DFT results

formula; symmetry; case; functional; remark; calculated smallest direct gap [eV]; experiment
SrCuP; P63/mmc; on the lattice of BaCuP; HSE06 hybrid DFT; doubtful; 0.626; -
rhombohedral potassium niobate; -; +4.5% uniaxial strain along [11-20]; DD-r2SCANH; -; 5.384; -
AlBP2; Pmn2_1; -; DFT-LDA; -; 0.691; -
MgCdHg3S5; R3m; -4.5% biaxial strain in the (10-10) plane, other dimensions held; BEEF-vdW; -; 0.341; -
MgAg2Te2; P-3m1; -; DFT (PBEsol); -; 0.610; -
BaMg2Sb2; I4/mmm; -; HSE06 hybrid DFT; -; 1.260; -
barium metatantalate; P-31m; +1.6% biaxial strain in the (0001) plane, other dimensions held; BLYP; -; 3.952; unstrained BaTa2O6 (tetragonal, P4/mbm): band gap 3.8 eV
ordered AlP0.4As0.4Sb0.2; R3m; -; r2SCAN meta-GGA; -; 1.217; -
NaPtPS4; I4/mcm; -; r2SCAN meta-GGA; -; 1.959; -
ordered Ga0.4Al0.6As; I-4m2; -; M06; -; 2.453; -
FrYTe2; P6_3/mmc; -; r2SCAN+SOC; -; 1.905; -
greenockite (cadmium sulphide); -; +1% uniaxial strain along [1-100]; SCAN0; -; 2.996; unstrained CdS (P63mc): band gap 2.4 eV (bulk)
CaBi2SnO6; R3; -; HLE16; -; 3.946; -
NaCl-type magnesium selenide; -; +3.6% uniaxial strain along [001], other dimensions held; LDA (VWN); -; 1.978; unstrained MgSe (zinc blende, F-43m): band gap 4.05 eV (300 K)
delafossite silver aluminate; R-3m; +1.5% biaxial strain in the (10-10) plane, other dimensions held; GW (G₀W₀@HSE06); -; 4.430; -
Cd2HfSnO6; R3; +3% biaxial strain in the (0001) plane, other dimensions held; LC-ωPBE; -; 8.601; -